When In-site Hg in CuAl2-type AgIn2 (substituted fraction x = 1/16) is calculated with LDA, the density of states within about 0.4 eV of the Fermi level is 0.371 states/eV per atom.
We ran PBEsol on S-site I (site 2 of 2) in BaLaMn2S5 (#123) (substituted fraction x = 1/20) (remark: not the ground state) and found that its substitution energy is 1.2 eV.
When a neutral P vacancy defect in LaCo2SiP (#107) (25-atom supercell) is calculated with HSE03, the net spin moment of the cell is 11.81 μB and the largest spin moment on one atom is 1.578 μB.
When Si-site Sn in Sc3CuZn3Si2 (#157) (substituted fraction x = 1/6) is calculated with MS-PBEl, the density of states within about 0.4 eV of the Fermi level is 0.306 states/eV per atom.
When the (100) surface of CuSn2GaO4 (C2/m) (11.3 Å film) is calculated with PBEsol, the surface energy is 0.3 J/m².
We ran HISS on the (100) surface plane of NbNi2Al5 (#139) (9.8 Å thick) (remark: doubtful) and found that its density of states within about 0.2 eV of the Fermi level is 0.229 states/eV per atom.
When As-site Si (site 2 of 2) in Al5As4Sb (#8) (substituted fraction x = 1/12) is calculated with PET-OMat-S (machine-learned potential), the substitution energy is 1.6 eV.
We ran BLYP on a slab cut parallel to the (0001) plane of Cr3N2 (t ≈ 7 Å, outermost N atoms replaced with O) and found that its density of states within about 0.2 eV of the Fermi level is 1.042 states/eV per atom.
When Hf4Ti2PdSb (Pm) is calculated with HSE06, the volume is 19 Å³ per atom.
We ran rev-vdW-DF2 on Ca3Pt7Zn2 (#12) and found that its density of states within about 0.4 eV of the Fermi level is 0.512 states/eV per atom.
We ran HSE06 on Co-site Rh (next to 6 Co, 5 Ni and 1 Pd) in Co3PdNi4 (#6) (substituted fraction x = 1/12) (remark: doubtful: the cells may be in different spin or electronic states, so their differences needn't come from the stated change) and found that its density of states within about 0.4 eV of the Fermi level is 0.288 states/eV per atom, its spin polarisation near the Fermi level is -26.98 %, its net spin moment of the cell is 36.16 μB and its largest spin moment on one atom is 2.204 μB.
When a slab cut parallel to the (110) plane of Hf2MnRh (t ≈ 9 Å, outermost Mn atoms replaced with Ir) is calculated with r²SCAN, the density of states within about 0.2 eV of the Fermi level is 0.485 states/eV per atom.